| compound | symmetry | functional | remark | result |
|---|---|---|---|---|
| TlGeVCl6 | P312 | DFT-HSE06 | - | largest sphere-integrated V moment magnitude 1.76 μB |
| In3Zn4MgBa2 | P-4m2, No. 115 | DFT-r2SCAN | - | Vzz(Ba) 3.97 ×10²¹ V/m²; Ba-site field-gradient asymmetry parameter 0.26; size of the Ba NMR quadrupolar coupling CQ 22.6 MHz; highest nuclear quadrupole resonance frequency of barium 11.4 MHz; Vzz(Mg) -0.07 ×10²¹ V/m²; Mg-site field-gradient asymmetry parameter 0.00 |
| Na2UHf2Te6 | C2/m | r2SCAN+rVV10 | - | N(EF) with SOC 0.35 per eV per atom |
| VZr9O20 | P1, No. 1 | r2SCAN+U | - | magnetic moment 0.03 μB/atom |
| MgSeO3·6H2O | R3 | r2SCAN+rVV10 | - | calculated slope of the minimum direct gap vs. ln(V/V0) -0.63 eV; bulk modulus B 29.7 GPa |
| Pd8Si2Se | C2/m, No. 12 | DFT-r2SCAN | - | imaginary part of the interband dielectric function at 0.5 eV 89; imaginary part of the interband dielectric function at 0.75 eV 44; imaginary part of the interband dielectric function at 1 eV 27; imaginary part of the interband dielectric function at 1.25 eV 23; imaginary part of the interband dielectric function at 1.5 eV 24; imaginary part of the interband dielectric function at 2 eV 18 |
| Ir3MgB2 | P6/mmm, No. 191 | DFT-r2SCAN | - | average QTAIM atomic volume of Mg 6.1 Å³; average QTAIM atomic volume of Ir 19.3 Å³; average QTAIM atomic volume of B 6.4 Å³ |
| Ni5InGa2 | I4/mmm | DFT-r2SCAN | - | formation enthalpy -0.23 eV per atom |
| SnP2 | Pa-3 | DFT-r2SCAN | - | electron occupation of the 5s subshell per tin atom 1.3; occupied Sn 5s band center relative to the Fermi level -8.18 eV; electron occupation of the 5p subshell per tin atom 2.2; electron occupation of the 3p subshell per phosphorus atom 3.6; occupied P 3p band center relative to the Fermi level -3.85 eV |
| Ga4Ag4Mg5 | I4/m, No. 87 | DFT-r2SCAN | - | unscreened free-electron (Drude) plasma energy 5.97 eV; minimum Drude plasma frequency over polarization directions 5.47 eV; first (lowest) plasmon energy 11.13 eV; −ε1/ε2 at 633 nm 1.2; solar absorptivity of the opaque material 18 %; T_vis of a 10 nm film 16 % |
| LaAlNpO6 | P-31c | DFT-r2SCAN | - | electron band mass 12.00 mₑ |
| Na3PuV2S6 | C2/m | DFT-r2SCAN | - | Pu-site μ_spin magnitude (incl. SOC) 4.08 μB; V-site μ_spin magnitude (incl. SOC) 2.05 μB; total spin moment (SOC included) 8.85 μB per formula unit |
| Sc4P3S | Cmmm, No. 65 | DFT-r2SCAN | - | PDOS(EF) of scandium 3d orbitals per eV per atom of Sc 0.35; PDOS(EF) of phosphorus 3p orbitals per eV per atom of P 0.060; PDOS(EF) of sulfur 3p orbitals per eV per atom of S 0.044 |
| Ti2Ni2InSb | I-42d | r2SCAN shifted to the HSE06 gap | - | calculated absorption onset energy minus bandgap 0.24 eV; optical absorption edge at 10 μm⁻¹ (direct transitions only) 1.30 eV; α_dir(589 nm) 69 per μm; maximum theoretical PV efficiency for a 0.5-micrometer-thick absorber (direct absorption only) 15.6 % |
| HfNi4As2 | P42/mnm | DFT-r2SCAN | - | electron occupation of the 5d subshell per hafnium atom 3.2; occupied Hf 5d band center relative to the Fermi level -3.26 eV; electron occupation of the 3d subshell per nickel atom 8.9; occupied Ni 3d band center relative to the Fermi level -2.11 eV; electron occupation of the 4s subshell per arsenic atom 1.5; occupied As 4s band center relative to the Fermi level -12.98 eV |
| CaAs2O6 | P63/mcm | DFT-r2SCAN | - | formation enthalpy -1.93 eV per atom |
| Al3Sr5F19 | I4/m, No. 87 | DFT-r2SCAN | - | electron occupation of the 3p subshell per aluminum atom 0.5; occupied Al 3p band center relative to the valence band maximum -3.07 eV; electron occupation of the 2p subshell per fluorine atom 5.7; occupied F 2p band center relative to the valence band maximum -1.62 eV |
| Zr5MoN6 | C2/m | DFT-r2SCAN | metallic, and in good metals electrons carry most of the heat | ratio of bulk modulus to shear modulus 1.89; compressional wave velocity 7.84 km/s; shear sound velocity 4.37 km/s; average acoustic velocity 4.87 km/s; TD 638 K; κL,min 1.8 W m⁻¹ K⁻¹ |
| TlBiSe2O8 | R-3, No. 148 | DFT-r2SCAN | - | energy separation between the two highest valence bands 0.71 eV |
| Li3Mg2NpO6 | C2/m | DFT-r2SCAN | - | site-projected magnetic moment of Np 1.77 μB |
| WK2F6 | P42/mnm, No. 136 | DFT-HSE06 | - | calculated Eg 2.17 eV |
| Cu6OF11 | P1, No. 1 | DFT-r2SCAN | - | formation enthalpy -1.68 eV per atom |
| CaSrSi | P4/nmm, No. 129 | DFT-r2SCAN | - | density of states effective mass for electrons 0.58 mₑ; conduction-band effective DOS at room temperature 1.1e+19 cm⁻³; spacing of the two lowest CBs 1.07 eV; hole effective mass 1.7 mₑ; hole density-of-states effective mass 4.6 mₑ; effective DOS Nv (T = 300 K) 2.4e+20 cm⁻³ |
| NaMoO5P | C2/c, No. 15 | DFT-HSE06 | - | largest sphere-integrated Mo moment magnitude 1.05 μB |